Simulation summary

* MgCa2Li4Si2N6 in #12: r2SCAN density 2.83 g/cm³, energy above competing phases -12 meV/atom, cohesive energy 4.49 eV/atom
* SnInIr in #129: r2SCAN density 11.02 g/cm³, energy above competing phases 0 meV/atom, cohesive energy 4.55 eV/atom, states at Fermi level 0.47 per eV per atom
* CoYC in #131: r2SCAN+rVV10 density 5.84 g/cm³, energy above competing phases -37 meV/atom, cohesive energy 6.06 eV/atom, states at Fermi level 0.24 per eV per atom
* PtRb2H6 in #225: r2SCAN density 4.02 g/cm³, energy above competing phases -101 meV/atom, cohesive energy 2.83 eV/atom
* Ag2Th3BaGe4 in #166: r2SCAN density 8.31 g/cm³, cohesive energy 4.81 eV/atom, states at Fermi level 0.311 per eV per atom
* thallium(I) phosphate (Tl3PO4) in #173: r2SCAN+rVV10 density 7.91 g/cm³, energy above competing phases -184 meV/atom, cohesive energy 4.45 eV/atom
* ThCr2Si2-type Co2SrSi2: PBE density 5.22 g/cm³, energy above competing phases -1 meV/atom, cohesive energy 4.68 eV/atom, states at Fermi level 0.38 per eV per atom
* L12 Pt3Zn in Pm-3m: r2SCAN density 18.29 g/cm³, energy above competing phases -5 meV/atom, cohesive energy 4.99 eV/atom, states at Fermi level 0.91 per eV per atom
* TiPt3 in I4/mmm: r2SCAN density 17.39 g/cm³, energy above competing phases 42 meV/atom, cohesive energy 6.31 eV/atom, states at Fermi level 0.50 per eV per atom
* CoTa2 in #140: r2SCAN density 15.23 g/cm³, energy above competing phases -42 meV/atom, cohesive energy 7.06 eV/atom, states at Fermi level 0.80 per eV per atom
* Cu2LaGe2 in #139: r2SCAN+rVV10 density 7.65 g/cm³, energy above competing phases -58 meV/atom, cohesive energy 4.74 eV/atom, states at Fermi level 0.28 per eV per atom
* neptunium trioxide (NpO3) in #140: r2SCAN density 6.92 g/cm³, energy above competing phases 33 meV/atom, cohesive energy 6.16 eV/atom
* NiZrP in #194: r2SCAN density 6.80 g/cm³, energy above competing phases -46 meV/atom, cohesive energy 5.83 eV/atom, states at Fermi level 0.56 per eV per atom
* AlNiSi in #216: r2SCAN density 4.59 g/cm³, energy above competing phases -10 meV/atom, cohesive energy 4.83 eV/atom, states at Fermi level 0.33 per eV per atom
* CaCu5-type Ir5Th: r2SCAN+rVV10 density 18.92 g/cm³, energy above competing phases 40 meV/atom, cohesive energy 7.82 eV/atom, states at Fermi level 0.99 per eV per atom
* RhYAs in #62, no spin: r2SCAN density 7.95 g/cm³, cohesive energy 5.37 eV/atom, states at Fermi level 0.514 per eV per atom
* EuMg2Sb2 in P-3m1: r2SCAN+rVV10 density 5.07 g/cm³, energy above competing phases -117 meV/atom, cohesive energy 3.23 eV/atom
* Al3AuRu2 in #123: r2SCAN density 9.47 g/cm³, energy above competing phases 9 meV/atom, cohesive energy 5.16 eV/atom, states at Fermi level 0.21 per eV per atom
* PdPt6Ga2 in P63/mcm: PBEsol density 17.70 g/cm³, states at Fermi level 0.77 per eV per atom
* Ni9Ca2Sr in #166: r2SCAN density 6.62 g/cm³, energy above competing phases 26 meV/atom, cohesive energy 4.05 eV/atom, states at Fermi level 0.69 per eV per atom
* Ru3P2 in P-3m1: r2SCAN density 8.81 g/cm³, energy above competing phases -38 meV/atom, cohesive energy 5.69 eV/atom, states at Fermi level 0.44 per eV per atom
* PaPt6B2 in R-3m: r2SCAN density 17.06 g/cm³, energy above competing phases -2 meV/atom, cohesive energy 6.47 eV/atom, states at Fermi level 0.30 per eV per atom
* Th2LiTe3 in #160: r2SCAN+rVV10 density 7.40 g/cm³, cohesive energy 4.89 eV/atom, states at Fermi level 0.426 per eV per atom
* vacancy-ordered double perovskite rubidium hexabromostannate in #225: r2SCAN+rVV10 density 4.30 g/cm³, energy above competing phases -103 meV/atom, cohesive energy 2.96 eV/atom